First-principles data

Calculations on the band of the umbrella of GeH3 bonded to Si (one mode per cell) at the reacting site after the step GeH4(g) → GeH3* + H* (at two neighbouring top atoms (bare Si and bare Si)) on otherwise hydrogen-terminated Si(111) surface (A_cell = 1.2 nm²) with rev-vdW-DF2 (remark: not checked against measurements; the product may have lower forms) yield an IR band intensity per simulation cell (electric field along the surface normal) of 82 km/mol.